formula, space group, method, result
cubic HfO2, Fm-3m, DFT (r2SCAN), magnetic moment 0.00 μB/atom
InAlSb2, P-4m2, hybrid DFT (HSE06), computed Eg^dir 1.26 eV